Computed values

[HSE] Ge3Si (Pmc2_1): volume = 22.1 Å^3/atom
[r²SCAN] Al2Nb2C3 (C2/m): volume = 11.7 Å^3/atom